Simulation summary

| Formula | Space group | Method | Result |
|---|---|---|---|
| C3 P3 Ta2 V4 | C2/c, No. 15 | r²SCAN | mean imaginary part of the interband dielectric function from 800 to 2500 nm 36 |
| Ru1 Si2 Sr1 | P2$_1$/m, No. 11 | r²SCAN | imaginary part of the dielectric constant due to interband transitions at 0.5 eV 40; imaginary part of the dielectric constant due to interband transitions at 0.75 eV 24; imaginary part of the dielectric constant due to interband transitions at 1 eV 16; imaginary part of the dielectric constant due to interband transitions at 1.25 eV 14; imaginary part of the dielectric constant due to interband transitions at 1.5 eV 12; imaginary part of the dielectric constant due to interband transitions at 2 eV 13 |
| olivine-type NaGdGeO$_4$ | - | r²SCAN | largest local spin moment inside an integration sphere 6.85 μ_B; min E(other magnetic orders) − min E(altermagnetic orders) 0.0 meV per magnetic atom |
| C10H6N8 | P21/c | r2SCAN+rVV10 | C–H nearest-neighbor distance 1.08 Å; NN N–N separation 1.31 Å; C–N nearest-neighbor distance 1.33 Å |